At the r²SCAN+rVV10 level, the (01-1) surface of GaAl3Te6 in P1 shows a surface formation energy of 0.48 J/m².

At the GGA-PBEsol level, Ti2ZnAl in P4/mmm shows a net spin moment of 0.00 Bohr magnetons per atom.

According to r²SCAN, Nb5C4 in I4/m has a cell volume per atom of 12.3 Å3/atom.

At the r²SCAN level, Li17MnTiTa17O36 in Cm shows a bulk elastic modulus of 176 GPa.

At the optB86b-vdW level, Sb18IF53 in P1 shows a cell volume per atom of 16.8 Å3/atom.

At the r²SCAN level, PbGe12Si11O48 in P1 shows a net spin moment of 0.00 Bohr magnetons per atom.

According to HSE, PbBiCu3O4 in P2/c has a computed electronic band gap of 1.67 eV.

At the r²SCAN+U level, Co2Ge3SbO12 in P21 shows a net spin moment of 0.00 Bohr magnetons per atom.

According to r²SCAN+rVV10, Cd3Sn2TeI4Br4 in P-3m1 has an E_f of -0.71 eV atom⁻¹.

At the r²SCAN level, Ce3Y5O13(40-41) surface in R-3 shows a surface formation energy of 0.86 J/m².

According to r²SCANh, PdGa15RhSn7O40 in P1 has a cell volume per atom of 11.9 Å3/atom.

According to r²SCAN, MgBe2(PO4)2(21-31) surface in R3 has a surface formation energy of 0.99 J/m².

According to r²SCAN, CdSc2S4 in Fd-3m has a cell volume per atom of 22.3 Å3/atom.

According to r²SCAN+rVV10, TlBa6Ru2Nb3O18 in P-3m1 (remark: the magnetic order is undecided) has a net spin moment of 0.13 Bohr magnetons per atom.

According to r²SCAN, Er3O4I in P4/mmm has an E_f of -3.48 eV atom⁻¹.

According to r²SCAN, Tl8Ru8O27 in P-4m2 has a ΔE for O2 release of 1.89 eV per molecule and a first-step weight loss due to O2 release of 0.2 %.

At the r²SCAN level, RbHf7N8 in R-3m shows an E_f of -1.76 eV atom⁻¹.

According to r²SCAN+rVV10, Na2GeSe3 in Cmc21 has a bulk elastic modulus of 26 GPa.

According to r²SCAN+U, Cu6PtO8 in P-1 has a computed minimum direct band gap of 1.58 eV.

According to HSE, Ac3FeAl2O9 in P-3m1 has an E_f of -3.17 eV atom⁻¹.

According to r²SCANh, GaSiS3 in P1 has a cell volume per atom of 22.9 Å3/atom.

According to r²SCAN, Mo5P6 in P-62m has a bulk elastic modulus of 181 GPa.

At the r²SCAN level, an interstitial H atom in BaMgIn in P4/nmm shows a binding energy of an extra hydrogen atom to the host lattice of 0.27 eV, a volume occupied by a single inserted H atom of 0.2 Å³ and a ΔM_tot of the cell on adding one H atom of 0.00 μ_B.

At the r²SCAN+rVV10 level, Cd30SnSe22S10(010) surface in Cm shows a surface formation energy of 0.51 J/m².